Calculated properties

## amorphous InGaZnO4 (cooled at 3 K/ps), Zn atom (bonded to 4 O; 3.95 Å from the defect) at an O vacancy holding one H (charge -1; as H on metal; the missing O was bonded to 2 Ga and 1 Zn; nearest metals Ga at 1.6 Å, Zn at 1.7 Å, Ga at 2.1 Å, Ga at 3.1 Å and Zn at 3.5 Å)
r2SCAN results
remark: not checked against measurements; a learned potential made the glass; it may ionize in a larger cell; metals trap two of the electrons, and in HSE06 such forms are almost never as stable as charge +1; without the cell's charged background, about 0.2 eV higher per unit of positive charge; with the core hole its sign may differ
initial-state Zn 1s binding-energy shift (relative to its element's mean in the defect-free film): 0.27 eV
initial-state Zn 1s binding-energy shift (relative to the same atom without the defect): -0.04 eV